Simulation summary

Crystal, System, Functional, Remark, Result
amorphous Si3N4 with 4.3 NH2 and 4.3 NH per nm², "HfI4 adsorbed on a full inhibitor layer of butanal (bound by butanal → C4H8O*; 0.9 per nm²), 1.16 nm² cell, gas at 10 Pa", transition-state theory on HSE06-D3(BJ)//r2SCAN+rVV10, not checked against measurements; one patch of a glass that a learned potential made; the slab has a lower form; with estimated vibrations, "lg θ_eq for molecular adsorption at 250 °C, with no reactions considered 0.0"
transition state of the gas-phase silylation Pt(CH3)2(cod) + SiH4 → Pt(SiH3)(CH3)(cod) + CH4, "singlet path, step 1 of 2; cod: 1,5-cyclooctadiene", ωB97X-D3(BJ), -, d(H–C) for the bond formed by the reaction 2.56 Å; Mayer bond order for the hydrogen–carbon bond established in the course of the reaction 0.00
bare (110) face of NiAl, "surface Ni atom (bonded to 6 Al and 4 Ni, and to Cl of the adsorbate; 0.2 Å below the adsorbate-free surface's top heavy atom; one of 3 alike) beside reacted WCl6 (split into Cl4W (on Al and Ni) and 2 × Cl (on Al and Ni)), coverage = 1.08/nm2", r2SCAN ΔSCF on r2SCAN+rVV10 geometries, "its lab check passed, but had no case like this; other products may be lower", "Ni 2p3/2 core-level binding energy (CLBE, Fermi-level reference, aligned to one measured peak) 852.55 eV; ΔBE(Ni 2p3/2) vs. the substrate peak -0.32 eV; initial-state term of ΔE_B(Ni 2p3/2) relative to the substrate line -0.37 eV; Ni 2p3/2 core-level shift from the substrate line (final-state part only) 0.05 eV"
gas-phase reaction [WF5]2 → 2 WF5, -, ωB97M-V//PBE0-D3(BJ), not checked against measurements; a ground state's spin is unsure, "dissociation enthalpy ΔH at 298 K 147.5 kJ/mol; Δ_rG (298 K, 1 bar) 83 kJ/mol; Δ_rG (500 K, 1 bar) 40 kJ/mol; Δ_rG (700 K, 1 bar) -3 kJ/mol"
"BMe3 adsorbed on bare Ge(100), with buckled dimers (p(2×2))", molecularly adsorbed at 0.78 per nm², r2SCAN+rVV10, -, "substrate deformation energy E_def,sub 0.05 eV; energy cost of distorting the adsorbate from its free geometry to its adsorbed geometry 0.38 eV; interaction energy of the strained adsorbate and surface in the distortion/interaction analysis -0.91 eV; E_ads,nl (nonlocal dispersion part of the adsorption energy) -0.29 eV"
gas-phase ion-pair formation e⁻ + InH(OMe)2 → InH(OMe)⁻ + OCH3⁺ (rearranged) + e⁻, -, r2SCAN-D4//ωB97X-D3(BJ), not checked against measurements, thermochemical threshold E_th(0 K) 8.56 eV
amorphous InGaZnO4 of low density (5.53 g/cm³), "O atom (bonded to 2 In and 1 Zn; 2.62 Å from the defect) at an O vacancy (charge +2; the missing O was bonded to 1 In and 2 Ga; nearest metals In at 2.1 Å, Ga at 2.6 Å, Ga at 2.6 Å, In at 3.3 Å and Zn at 3.4 Å)", HSE06 on r2SCAN geometries, "such values missed their lab check; a learned potential made the glass; the sign means little, as η is near 1", ¹⁷O QCC (C_Q) -4.63 MHz
the gas-phase dissociation GaF2Br⁻ → GaFBr⁻ + F, -, ωB97M-V//ωB97X-D3(BJ), not checked against measurements, fragmentation energy at 0 K 3.90 eV